DFT results

At the GGA-PBE level, MgHo<sub>2</sub>Co<sub>2</sub> intermetallic (#65) shows a ΔH<sub>f</sub> of -0.20 eV/atom.